Calculated properties

Formula & Symmetry & System & Functional & Remark & Result \\
\hline
orthorhombic Zn₂CdO₃ & Cmc2₁, orthorhombic & - & DFT (PBEsol) & - & average volume per atom 13.0 Å³ per atom \\
tetragonal Ti₃Cu & P4/mmm, tetragonal & - & RPA@r2SCAN & - & formation enthalpy -0.07 eV per atom \\
tetragonal ordered Mg₀.₄Zn₀.₆Te & I4̄m2, tetragonal & uniaxial strain ∥ [110]: -0.75% & DFT (PBEsol) & - & E_strain 0.158 meV/atom; tension-positive uniaxial stress -0.223 GPa \\
tetragonal Zr₂SiAsTe₂ & P4̄m2, tetragonal & (001)-plane biaxial strain: +0.75% & BEEF-vdW & - & DOS within ~0.2 eV of EF 0.258 states/eV per atom; E_strain 1.272 meV/atom; mean biaxial stress (tension positive) 1.190 GPa \\
tetragonal AuGaTe₂ & I4̄2d, tetragonal & - & DFT (r2SCAN) & - & formation enthalpy -0.27 eV per atom \\
tetragonal HfCoNiSi₂ & I4̄m2, tetragonal & - & hybrid DFT (HSE06) & - & minimum optical phonon frequency ω_min at the Γ point (imaginary modes negative) 134.1 1/cm \\
tetragonal HfTiMnNi & P4mm, tetragonal & - & hybrid DFT (HSE06) & - & DOS within ~0.2 eV of EF 0.452 states/eV per atom; mean magnitude of the group velocity on the Fermi surface 4.302 10⁵ m/s; Voigt–Reuss–Hill shear modulus 77.62 GPa; polycrystalline Young's modulus (Hill) 202.5 GPa; single-crystal elastic constant C11 302.2 GPa; single-crystal elastic constant C12 123.5 GPa \\
tetragonal Ta₂Nb₄MoW₅ & I4/mmm, tetragonal & - & r2SCAN+SOC & - & formation enthalpy -0.07 eV per atom \\
monoclinic Ba₂O₈I₃Br & C2, monoclinic & - & DFT (r2SCAN) & - & average high-frequency dielectric constant 3.715; long-wavelength index of refraction (isotropic average) 1.927 \\
rhombohedral NiCoO₂ & R3̄m, rhombohedral & - & DFT (r2SCAN) & - & formation enthalpy -1.09 eV per atom \\
Ti3N & P6322 & - & hybrid DFT (HSE06) & - & theoretical band gap 0.00 eV \\
monoclinic Li₂Ga₂SSe₃ & C2, monoclinic & - & SevenNet-0 (machine-learned potential) & - & average volume per atom 23.3 Å³ per atom \\
NiAs-type CrTe & P63/mmc & - & DFT (LDA) & doubtful & mean magnitude of the group velocity on the Fermi surface 3.707 10⁵ m/s \\
tetragonal AlLaZnIn₂ & I4̄m2, tetragonal & - & DFT (r2SCAN) & - & density 6.452 g/cc; mean nearest-neighbor separation 2.874 angstrom; unit-cell parameter a 4.546 angstrom; cell parameter along the c axis 11.48 angstrom; mean Al-site bond distance (CN = 4) 2.718 angstrom \\
Pb4HgS2Se3 & R3m & - & AM05 & - & formation enthalpy -0.34 eV per atom \\
MgCaO2 & R-3m & -2.4% biaxial strain in the (0001) plane & r2SCAN+D3(BJ) & - & minimum optical phonon frequency ω_min at the Γ point (imaginary modes negative) 230.5 1/cm; average high-frequency dielectric constant 3.387; long-wavelength index of refraction (isotropic average) 1.840; double refraction (ne − no) 0.017 \\